Crystal	Functional	Remark	Total energy with respect to the P43212 structure [meV per atom]
4H-Ge	LDA (VWN)	doubtful: it includes the strain energy of another functional's geometry	-108.8